r2SCAN+rVV10 run on trigonal SrZn₂P₂ (0001) on a cubic CaO (100) substrate finished: W_sep = 0.969 J m-2, shortest film–substrate distance = 2.09 Å, interface dipole = 2.06 eV
r2SCAN+rVV10 with HSE06 band edges run on cubic AlAs (110)/cubic Ge (110) heterointerface finished: valence band offset ΔE_v (positive if lower in Ge) = -1.29 eV, conduction band offset ΔE_c (positive if lower in Ge) = 0.0192 eV [experimental value: the interface of Ge with AlAs: valence band offset 0.95 eV (Ge's edge is the higher), conduction band offset 0.55 eV (AlAs's edge is the higher, 300 K)]
r2SCAN+rVV10 run on I4/mmm XeF2(101) on P63/mmc MoTe2(0001) finished: W_sep = 0.243 J m-2, shortest film–substrate distance = 3.16 Å, interface dipole = 0.323 eV
r2SCAN+rVV10 run on Fm-3m NdTe(100) on P21/c La2Si2O7(001) finished: shortest film–substrate distance = 2.30 Å, interface dipole = 0.640 eV
r2SCAN+rVV10 run on bct In (101) on a cubic ZnSe (110) substrate finished: shortest film–substrate distance = 2.66 Å, interface dipole = -0.812 eV
r2SCAN+rVV10 with HSE06 band edges run on A15 Nb₃Au (111)/rhombohedral NiBr₂ (0001) Schottky contact (remark: this method failed a lab check: a barrier's change between two metals on one substrate) finished: Schottky barrier to the conduction band = 1.05 eV, Schottky barrier to the valence band = 2.23 eV
r2SCAN+rVV10 run on Pnma TiSi(110) on R3m GeTe(11-20) finished: shortest film–substrate distance = 2.43 Å, interface dipole = -0.619 eV
r2SCAN+rVV10 run on tetragonal Ba₂Nb₅O₉ (001) on a tetragonal K₂MgH₄ (001) substrate finished: shortest film–substrate distance = 2.02 Å, interface dipole = 1.72 eV